Simulation summary

At the r2SCAN shifted to the HSE06 gap level, Gd3Si2S8Br [C2/c] shows a refractive index at long wavelengths of 2.36, an electronic permittivity of 5.58, a refractive index at 589 nm of 2.46, a birefringence at long wavelengths of 0.052, a birefringence at 589 nm of 0.060 and a Abbe number of 19.

According to r2SCAN+rVV10 shifted to the HSE06 gap, Na3AcSb2Se6 [C2/m, No. 12] has a refractive index at long wavelengths of 2.97, an electronic permittivity of 8.83, a refractive index at 589 nm of 3.53, a birefringence at long wavelengths of 0.222, a birefringence at 589 nm of 0.386 and an onset of direct absorption at 1 per μm of 2.40 eV.